First-principles data

Crystal & Symmetry & Case & Functional & Result \\
\hline
BaCd2PtSi & No. 107 & - & DFT (PBEsol) & resistivity times mean free path, ρλ (in the basal plane) 21.89 10⁻¹⁶ Ω m²; resistivity times mean free path, ρλ (along c) 13.70 10⁻¹⁶ Ω m²; Poisson's ratio (Hill average) 0.330; longitudinal speed of sound in a polycrystal 3.541 km/s; transverse speed of sound in a polycrystal 1.784 km/s; elastic Debye temperature 209.7 K \\
TiNbMoZn & No. 99 & - & r2SCAN meta-GGA & resistivity times mean free path, ρλ (in the basal plane) 10.71 10⁻¹⁶ Ω m²; resistivity times mean free path, ρλ (along c) 12.50 10⁻¹⁶ Ω m² \\
CaYNi2As2 & No. 164 & - & DFT (PBEsol) & resistivity times mean free path, ρλ (in the basal plane) 15.79 10⁻¹⁶ Ω m²; resistivity times mean free path, ρλ (along c) 804.5 10⁻¹⁶ Ω m²; Poisson's ratio (Hill average) 0.285; longitudinal speed of sound in a polycrystal 5.177 km/s; transverse speed of sound in a polycrystal 2.837 km/s; elastic Debye temperature 357.6 K \\
ScHfN2 & R-3m & - & r2SCAN meta-GGA & resistivity times mean free path, ρλ (in the basal plane) 10.53 10⁻¹⁶ Ω m²; resistivity times mean free path, ρλ (along c) 10.26 10⁻¹⁶ Ω m² \\
Ta2TiMo3 & No. 123 & - & DFT (PBEsol) & resistivity times mean free path, ρλ (in the basal plane) 5.343 10⁻¹⁶ Ω m²; resistivity times mean free path, ρλ (along c) 6.071 10⁻¹⁶ Ω m²; Poisson's ratio (Hill average) 0.384; longitudinal speed of sound in a polycrystal 4.967 km/s; transverse speed of sound in a polycrystal 2.158 km/s; elastic Debye temperature 287.9 K \\
TiCoAl & No. 107 & -1% uniaxial strain along [001] & r2SCAN meta-GGA & resistivity times mean free path, ρλ (in the basal plane) 12.31 10⁻¹⁶ Ω m²; resistivity times mean free path, ρλ (along c) 14.24 10⁻¹⁶ Ω m² \\
HfNbSiN & No. 160 & - & r2SCAN meta-GGA & resistivity times mean free path, ρλ (in the basal plane) 29.62 10⁻¹⁶ Ω m²; resistivity times mean free path, ρλ (along c) 43.02 10⁻¹⁶ Ω m² \\
SrTaN2 & No. 166 & on the lattice of CaTaN2 & r2SCAN meta-GGA & resistivity times mean free path, ρλ (in the basal plane) 10.26 10⁻¹⁶ Ω m²; resistivity times mean free path, ρλ (along c) 14.38 10⁻¹⁶ Ω m² \\
Ba2AlAu & No. 156 & - & r2SCAN meta-GGA & resistivity times mean free path, ρλ (in the basal plane) 23.68 10⁻¹⁶ Ω m²; resistivity times mean free path, ρλ (along c) 27.29 10⁻¹⁶ Ω m² \\
MoRh2Zn & No. 139 & on the lattice of TaRh2Zn & DFT (PBEsol) & resistivity times mean free path, ρλ (in the basal plane) 13.21 10⁻¹⁶ Ω m²; resistivity times mean free path, ρλ (along c) 6.566 10⁻¹⁶ Ω m² \\
fcc calcium & - & +3% uniaxial strain along [111], other dimensions held & DFT-LDA & resistivity times mean free path, ρλ (in the basal plane) 12.46 10⁻¹⁶ Ω m²; resistivity times mean free path, ρλ (along c) 15.54 10⁻¹⁶ Ω m²; energy relative to the unstrained cell 3.553 meV/atom; uniaxial stress, positive in tension 1.122 GPa \\
LaRhGe & No. 129 & - & DFT (PBEsol) & resistivity times mean free path, ρλ (in the basal plane) 24.80 10⁻¹⁶ Ω m²; resistivity times mean free path, ρλ (along c) 28.01 10⁻¹⁶ Ω m²; Poisson's ratio (Hill average) 0.288; longitudinal speed of sound in a polycrystal 3.844 km/s; transverse speed of sound in a polycrystal 2.098 km/s; elastic Debye temperature 251.9 K \\
Ba2Au & No. 164 & - & WC & resistivity times mean free path, ρλ (in the basal plane) 26.45 10⁻¹⁶ Ω m²; resistivity times mean free path, ρλ (along c) 21.48 10⁻¹⁶ Ω m² \\
TaPt & No. 123 & - & DFT-LDA & resistivity times mean free path, ρλ (in the basal plane) 8.083 10⁻¹⁶ Ω m²; resistivity times mean free path, ρλ (along c) 9.208 10⁻¹⁶ Ω m² \\
MgZrRh & No. 129 & - & DFT (PBEsol) & resistivity times mean free path, ρλ (in the basal plane) 13.76 10⁻¹⁶ Ω m²; resistivity times mean free path, ρλ (along c) 27.55 10⁻¹⁶ Ω m²; Poisson's ratio (Hill average) 0.244; longitudinal speed of sound in a polycrystal 4.904 km/s; transverse speed of sound in a polycrystal 2.855 km/s; elastic Debye temperature 360.7 K \\
AlRh2Si & No. 123 & - & r2SCAN meta-GGA & resistivity times mean free path, ρλ (in the basal plane) 14.09 10⁻¹⁶ Ω m²; resistivity times mean free path, ρλ (along c) 9.597 10⁻¹⁶ Ω m² \\
Hf2PdCu & No. 123 & - & r2SCAN meta-GGA & resistivity times mean free path, ρλ (in the basal plane) 10.18 10⁻¹⁶ Ω m²; resistivity times mean free path, ρλ (along c) 9.401 10⁻¹⁶ Ω m² \\
Ni3Sn & No. 139 & - & AM05 & resistivity times mean free path, ρλ (in the basal plane) 12.42 10⁻¹⁶ Ω m²; resistivity times mean free path, ρλ (along c) 6.039 10⁻¹⁶ Ω m²; energy relative to the Pm-3m structure 21.37 meV/atom \\
TaZnAl2 & No. 123 & - & r2SCAN meta-GGA & resistivity times mean free path, ρλ (in the basal plane) 10.57 10⁻¹⁶ Ω m²; resistivity times mean free path, ρλ (along c) 10.94 10⁻¹⁶ Ω m² \\
CuRh3 & P4/mmm & on the lattice of IrRh3 & r2SCAN meta-GGA & resistivity times mean free path, ρλ (in the basal plane) 5.562 10⁻¹⁶ Ω m²; resistivity times mean free path, ρλ (along c) 7.742 10⁻¹⁶ Ω m² \\
TiCo2ZnGe2 & No. 164 & - & DFT (PBEsol) & resistivity times mean free path, ρλ (in the basal plane) 15.85 10⁻¹⁶ Ω m²; resistivity times mean free path, ρλ (along c) 11.65 10⁻¹⁶ Ω m²; Poisson's ratio (Hill average) 0.319; longitudinal speed of sound in a polycrystal 5.540 km/s; transverse speed of sound in a polycrystal 2.854 km/s; elastic Debye temperature 404.1 K \\
LaSc2Mg3 & No. 123 & - & DFT (PBEsol) & resistivity times mean free path, ρλ (in the basal plane) 17.00 10⁻¹⁶ Ω m²; resistivity times mean free path, ρλ (along c) 28.55 10⁻¹⁶ Ω m²; Poisson's ratio (Hill average) 0.267; longitudinal speed of sound in a polycrystal 4.801 km/s; transverse speed of sound in a polycrystal 2.709 km/s; elastic Debye temperature 307.4 K \\
Ti2BTe & R-3m & on the lattice of Hf2BTe & DFT (PBEsol) & resistivity times mean free path, ρλ (in the basal plane) 10.24 10⁻¹⁶ Ω m²; resistivity times mean free path, ρλ (along c) 53.67 10⁻¹⁶ Ω m² \\
TiAg2Sb & No. 123 & on the lattice of TiCu2Sb & DFT (PBEsol) & resistivity times mean free path, ρλ (in the basal plane) 11.39 10⁻¹⁶ Ω m²; resistivity times mean free path, ρλ (along c) 20.44 10⁻¹⁶ Ω m² \\